Calculated properties

Sc2Ag4In3 (P-3m1)
functional: DFT (r2SCAN)
ωp: 3.72 eV
√⟨v_F²⟩: 5.22 ×10⁵ m/s
product of electrical resistivity ρ and carrier mean free path λ: 19.8 ×10⁻¹⁶ Ω m²
lowest free-carrier plasma energy: 3.56 eV
maximum plasma frequency: 3.80 eV
figure of merit ρλ along the optimal transport axis: 19.2 ×10⁻¹⁶ Ω m²

MoGa4 (Im-3m)
functional: DFT (r2SCAN)
ωp: 0.90 eV
√⟨v_F²⟩: 3.82 ×10⁵ m/s
product of electrical resistivity ρ and carrier mean free path λ: 245 ×10⁻¹⁶ Ω m²

Sr2Pd6GeBi (C2/m)
functional: DFT (r2SCAN)
ωp: 2.99 eV
√⟨v_F²⟩: 4.43 ×10⁵ m/s
product of electrical resistivity ρ and carrier mean free path λ: 26.2 ×10⁻¹⁶ Ω m²
lowest free-carrier plasma energy: 2.35 eV
maximum plasma frequency: 3.33 eV
figure of merit ρλ along the optimal transport axis: 20.6 ×10⁻¹⁶ Ω m²

SrYZn4 (P6/mmm)
functional: DFT (r2SCAN)
ωp: 3.95 eV
√⟨v_F²⟩: 5.16 ×10⁵ m/s
product of electrical resistivity ρ and carrier mean free path λ: 17.8 ×10⁻¹⁶ Ω m²
lowest free-carrier plasma energy: 2.82 eV
maximum plasma frequency: 4.41 eV
figure of merit ρλ along the optimal transport axis: 15.0 ×10⁻¹⁶ Ω m²